| crystal | symmetry | method | result |
|---|---|---|---|
| CaFeN | P42/mmc, No. 131 | DFT-PBEsol | formation energy -0.61 eV/atom |
| Co6B | Cmcm, No. 63 | DFT-r2SCAN | volume 10.1 Å³/atom |